Computed values

[optPBE-vdW] tetragonal YCoSi in P4/nmm: density of states within about 0.4 eV of the Fermi level = 0.848 states/eV per atom, spin polarisation near the Fermi level = 13.02 %, largest spin moment on one atom = 0.248 μB
[HSE06 hybrid DFT] hexagonal ZrAgAl in P-6m2, +0.75% uniaxial strain parallel to [0001]: density of states within about 0.2 eV of the Fermi level = 0.448 states/eV per atom, mean Fermi velocity = 5.038 10⁵ m/s, energy relative to the unstrained cell = 0.478 meV/atom, uniaxial stress, positive in tension = 0.738 GPa
[DFT-LDA] tetragonal Rb2O in P42/mnm: formation energy = -1.24 eV per atom [experimental value: Rb2O (Fm-3m): formation enthalpy = -78.9 kcal/mol, or -1.14 eV/atom (marked doubtful in source)]
[DFT (PBEsol)] hexagonal LiTaO2 in P63/mmc: static dielectric constant = 14.2
[r2SCAN+SOC] tetragonal RuPb2 in I4/mcm, 1.5 GPa: density of states within about 0.2 eV of the Fermi level = 0.811 states/eV per atom
[DFT (PBEsol)] MnPd5P in P4/mmm, on the lattice of MnNi5P: mean distance to the nearest neighbour = 2.290 Å, mean distance from the Pd site to its first shell of neighbours = 2.390 Å
[r2SCAN meta-GGA] orthorhombic HgZnSe2 in Pmc21: formation energy = -0.53 eV per atom
[PET-MAD-S 1.6 (machine-learned potential)] cubic NbO in Pm-3m, -1% uniaxial strain parallel to [111]: energy relative to the unstrained cell = 0.828 meV/atom, uniaxial stress, positive in tension = -2.181 GPa
[r2SCAN meta-GGA] Na2TeF6 in P-31m: mean electron effective mass = 1.21 electron masses
[DFT (PBEsol)] monoclinic AgCa2Br5 in C2/c: volume = 26.6 Å³ per atom
[r2SCAN+D3(BJ)] AuPS2 in Pm: volume = 21.9 Å³ per atom
[MS-PBEl] trigonal V3WSi2C2 in P3m1: density of states within about 0.2 eV of the Fermi level = 0.560 states/eV per atom